First-principles data

formula & space group & theory & calculated band gap E_g [eV] \\
\hline
NaGeN & P63mc, hexagonal & DD-r2SCANH with spin-orbit coupling & 3.08 \\